We ran r²SCAN on orthorhombic CsB<sub>3</sub>O<sub>5</sub> (Fdd2) and found that its crystallographic density D<sub>x</sub> is 3.12 g/cm³, its E<sub>hull</sub> (compound itself excluded from the hull) is 34 meV atom⁻¹ and its atomisation energy per atom is 6.28 eV atom⁻¹. In experiments on CsB3O5 (P212121), the density is 3.357 g/cm³ (single crystal, calculated from X-ray cell). When cubic ZnHgRb<sub>2</sub>F<sub>6</sub> (Fm-3m) is calculated with r²SCAN, the crystallographic density D<sub>x</sub> is 5.71 g/cm³, the E<sub>hull</sub> (compound itself excluded from the hull) is -5 meV atom⁻¹ and the atomisation energy per atom is 3.37 eV atom⁻¹.